Calculated properties

[PET-OMat-S (machine-learned potential)] SnGe₂S₃ (space group No. 71): volume = 21.7 Å³ per atom
[PBE] CaFe₃Al₉ (space group No. 155): lattice constant a = 7.316 Å, lattice constant c = 28.05 Å
[PBEsol] ZrSSe, nanosheet, constrained to the TiSSe lattice: density of states within about 0.2 eV of the Fermi level = 0.275 states/eV per atom
[GFN1-xTB (tight binding)] Ga₂AlP₃ (space group No. 36), +2.4% (100) biaxial strain: energy relative to the unstrained cell = 10.99 meV/atom, mean in-plane stress, positive in tension = 3.239 GPa
[RPBE] Pd₂GeSi (space group No. 11), +2.25% strain along [010], no Poisson relaxation: calculated band gap = 0.00 eV
[PBE] CoPtPd₂Si₄ (space group No. 6): density of states within about 0.2 eV of the Fermi level = 0.269 states/eV per atom
[PBEsol] MnFePtNi₉ (space group No. 38), +3% [100] uniaxial strain: volume = 11.2 Å³ per atom
[PBEsol] BaCaFe₂O₆ (space group No. 123), treated as non-magnetic: volume = 10.8 Å³ per atom
[PBE] Pb3Sn (space group P-4m2): volume = 42.1 Å³ per atom
[LDA] ReMoO₆ (space group No. 123): lowest optical phonon at the zone centre (negative if imaginary) = -46.47 cm⁻¹
[LDA] Ni₉Pt₂Co (space group No. 123) (remark: doubtful: it includes the strain energy of another functional's geometry): formation energy = 0.02 eV per atom
[r²SCAN] MoAsF (space group R3m), +0.75% uniaxial strain along [1-100] (remark: doubtful): mean electron effective mass = 0.89 electron masses